Hf2TiSiGe (space group Cm)
functional: MACE-MPA-0 (machine-learned potential)
volume: 17.8 Å³ per atom

TiAg$_2$Al, thin film exposing the (110) face, t ≈ 8 Å, outermost Ti atoms replaced with W
functional: vdW-DF-C09
calculated band gap: 0.00 eV

Y4Al4O11 (space group Pm), neutral Al interstitial, 38-atom cell
functional: DFT-r2SCAN
net spin moment of the cell: 1 μB
largest spin moment on one atom: 0.071 μB

Sc$_2$AuAl$_3$ (space group P6$_3$/mmc, No. 194), (10$\bar{1}$0) slab, 13.9 Å thick
functional: PET-OMAD-S (machine-learned potential)
surface energy: 1.39 J/m²

PtAu$_3$, thin film exposing the (11$\bar{2}$0) face, ~7 Å thick ({110} of the parent cubic lattice)
functional: DFT-PBEsol
work function: 5.11 eV

monoclinic TbHO$_2$, (010) slab, 3.6 Å thick
functional: DFT-HSE06
electron affinity: 1.18 eV

AuIn, thin film exposing the (001) face, slab thickness of about 13 Å
functional: HISS+SOC
work function: 4.57 eV

ZrPd$_9$Au$_2$ (space group P4/mmm, No. 123)
functional: DFT-HSE06
density of states within about 0.4 eV of the Fermi level: 0.534 states/eV per atom

RhAg$_2$Zn$_5$ (space group I4/mmm, No. 139), (100) slab, 5.9 Å thick
functional: DFT-HSE06
remark: doubtful
density of states within about 0.2 eV of the Fermi level: 0.273 states/eV per atom

Ti5Ru6Al (space group Immm), (001) surface, 12.9 Å film
functional: DFT-HSE06
work function: 4.47 eV

Fe11Si5 (space group Pm-3m)
functional: DFT-PBEsol
density of states within about 0.4 eV of the Fermi level: 0.775 states/eV per atom
spin polarisation near the Fermi level: 39.89 %
largest spin moment on one atom: 2.561 μB

Y$_4$Cd$_4$Al$_3$Ga (space group Imm2, No. 44)
functional: DFT-r2SCAN
density: 5.819 g/cm³
mean distance to the nearest neighbour: 2.864 Å
lattice constant a: 4.651 Å
lattice constant b: 14.52 Å
lattice constant c: 8.081 Å
mean distance from Al to its 3 nearest neighbours: 2.688 Å

La2MnIr3P4 (space group P-4m2), Mo substituting for Mn, 1 in 4
functional: DFT-PBEsol
density of states within about 0.4 eV of the Fermi level: 0.494 states/eV per atom
spin polarisation near the Fermi level: -1.33 %
net spin moment of the cell: 1.473 μB
largest spin moment on one atom: 2.263 μB

Ca$_6$VO$_8$ (space group Fm$\bar{3}$m, No. 225)
functional: SCAN+rVV10
magnetic moment: 0.07 μB per atom

GeSi$_2$ (space group Fmmm, No. 69), $\mathrm{As_{Ge}}$ (next to 2 Ge and 2 Si), 1 of 12 replaced
functional: DFT-r2SCAN
substitution energy: 0.34 eV

Fe$_5$Ni$_3$Ir$_3$Ga (space group C2, No. 5)
functional: DFT-HSE06
remark: doubtful: it includes the strain energy of another functional's geometry
energy of mixing from Fe5Ni6Ga and Fe5Ir6Ga in the C2/m structure: -26.29 meV/atom